First-principles data

Q: What does DFT (LDA) give for the (11-20) surface of GaAl2PAs2 (space group P3m1, trigonal) (7.9 Å thick)?
A: The theoretical band gap is 1.1 eV.

Task: estimate the DFT-PBEsol result for SiGeN2O (space group P21, monoclinic).
Answer: formation energy referenced to the Cmc21 phases of Si2N2O and Ge2N2O 2.538 meV per atom

Task: estimate the DFT-PBE result for LuAlO3 (space group Cm, monoclinic).
Answer: theoretical widest gap in the density of states around EF 3.606 eV and theoretical E_LUMO − E_HOMO 3.606 eV

Task: estimate the rev-vdW-DF2 result for a 2D sheet of SnBiSbSe4 (space group R3m, rhombohedral) (1 layer thick) (remark: doubtful).
Answer: E_vac − E_VBM 5.7 eV

Q: What does DFT-PBEsol give for KAlTe2 (space group I4/mcm, tetragonal)?
A: The volume is 31 Å³ per atom.

Task: estimate the BLYP result for the (11-20) surface of MoRu (space group P-6m2, hexagonal) (5.5 Å thick).
Answer: density of states within about 0.2 eV of the Fermi energy 1.191 states/eV per atom

Task: estimate the vdW-DF-cx result for a 2D sheet of TiSnSe4 (space group C2/m, monoclinic) (2-layer stack).
Answer: work function φ 5.9 eV

Q: What does DFT-PBEsol give for zirconium-site vanadium in reidite (ZrSiO4) (space group I41/a, tetragonal) (1 of 4 replaced) (remark: doubtful)?
A: The ΔE_sub is 5.3 eV.

Q: What does vdW-DF-C09 give for BiVC2 (space group P3m1, trigonal)?
A: The density of states within about 0.2 eV of the Fermi energy is 0.484 states/eV per atom.

Task: estimate the DFT-PBE result for the (001) surface of brezinaite (Cr3S4) (space group C2/m) (16.2 Å film).
Answer: work function φ 5.2 eV

Task: estimate the PET-OMat-S (machine-learned potential) result for titanium-site bismuth (next to 4 C and 2 N) in Ti4C3N (space group Pm-3m, cubic) (1 of 16 replaced).
Answer: ΔE_sub 9.0 eV

Q: What does DFT-PBEsol give for the (10-11) surface of Cu4Al (space group R-3m, rhombohedral) (9.0 Å thick)?
A: The work function φ is 4.4 eV.

Task: estimate the DFT-PBEsol result for TiCuAl2 (space group P4/mmm, tetragonal).
Answer: density of states within about 0.4 eV of the Fermi energy 0.480 states/eV per atom

Task: estimate the WC result for In3AlGa2P6 (space group P31m, trigonal).
Answer: theoretical widest gap in the density of states around EF 0.997 eV and theoretical E_LUMO − E_HOMO 0.997 eV

Q: What does DFT-PBE give for the (10-10) surface of MgAg (space group R-3m, rhombohedral) (5.2 Å thick) (remark: doubtful)?
A: The density of states within about 0.2 eV of the Fermi energy is 0.418 states/eV per atom.

Task: estimate the PET-OMat-S (machine-learned potential) result for Sc4InN5 (space group I4/m, tetragonal).
Answer: lowest zone-centre optic mode frequency (negative when imaginary) 165.3 cm^-1

Q: What does PET-OMAD-S (machine-learned potential) give for HfZrTiN3 (space group Imm2, orthorhombic) (remark: without LO-TO splitting)?
A: The highest optical phonon frequency at Γ is 583 cm^-1.

Q: What does DFT-r2SCAN give for Ba2Ca2TiRuO8 (space group Amm2)?
A: The total magnetic moment per atom is 0.1 μB per atom.

Task: estimate the DFT-PBE result for the (11-20) surface of AlGaMgO4 (space group R3m, rhombohedral) (7.9 Å thick).
Answer: surface energy 0.9 J/m2

Task: estimate the DFT-PBE result for the (010) surface of TiPtSi2 (space group Pmc21, orthorhombic) (9.4 Å thick).
Answer: density of states within about 0.2 eV of the Fermi energy 0.578 states/eV per atom

Task: estimate the DFT-PBEsol result for the neutral vanadium vacancy in VNbC2 (space group P-6m2, hexagonal) (relative to the pure elements, supercell of 36 atoms).
Answer: formation energy 4.6 eV

Task: estimate the optB88-vdW result for NbSSe (space group R3m).
Answer: density of states within about 0.2 eV of the Fermi energy 0.906 states/eV per atom and avg. Fermi velocity vF 2.261 10⁵ m/s

Q: What does PET-OMat-S (machine-learned potential) give for the (001) surface of FeVSi2 (space group P21, monoclinic) (9.1 Å thick)?
A: The surface energy is 2.5 J/m2.

Q: What does DFT-PBEsol give for thallium-site cadmium in TlIn (space group R-3m, rhombohedral) (doped with 25% cadmium)?
A: The density of states within about 0.4 eV of the Fermi energy is 0.433 states/eV per atom.